{"compound": "interstitial O near the interface of amorphous HfO2 on amorphous In2O3", "system": "2.9 Å into the amorphous In2O3 from interface 2, bonded to 1 Hf + 2 In at charge +1, bonded to 4 In at charge -2", "method": "HSE06 hybrid DFT", "remark": "one site in one model; one charge is only metastable; the glass itself may hold the carrier; the defect moves or rebonds away from this site; its depth differs with its charge; this method missed its lab check", "thermodynamic charge-state transition energy (0/-1) measured from the valence band top of amorphous In₂O₃ [eV]": 2.76, "trap depth below the conduction band of amorphous In₂O₃, 0/-1 transition [eV]": -0.72, "thermodynamic charge-state transition energy (0/-1) measured from the valence band top of amorphous HfO₂ [eV]": 2.78, "trap depth below the conduction band of amorphous HfO₂, 0/-1 transition [eV]": 2.78}